Computed values

With r²SCAN+rVV10, we obtain for the reaction NH2N(CH3)2(g) → NH2* + N(CH3)2* (dissociative adsorption; NH2 goes to the As atom and N(CH3)2 to the Ga atom) at two bonded surface atoms (bare Ga and bare As) on clean GaAs(110) (1.35 nm² cell) a zero-point correction to the activation barrier (from the adsorbed state) of -0.13 eV, a zero-point correction to the transition-state energy (relative to the separated reactants) of -0.05 eV, a zero-point correction to the adsorption energy before reaction of 0.08 eV and a zero-point correction to the reaction energy (from the separated reactants to the product) of 0.00 eV. With r²SCAN on HSE06 geometries, we obtain for B on C's site next to Sc on Si's site in 4H-SiC [P63mc] (4H polytype, charge -1, spin 1/2, on the hexagonal site of C and the quasi-cubic site of Si, about Cs symmetry, nucleus: B with 3 Si at 1.90 to 1.91 Å and 1 Sc at 2.15 Å, part of the defect and with the most spin) (remark: in a test radical the isotropic part was over 25% off the all-electron value) an isotropic ¹¹B hyperfine coupling a of 73.9 MHz and an axial ¹¹B hyperfine coupling b (A∥ = a + 2b) of 37.4 MHz.